DFT results

Within HSE06, Ge₂Hf₆Ni (P6̄2m, no. 189) (uniaxially strained by +1% along [0001]) is found to have a calculated band gap E_g of 0.0 eV.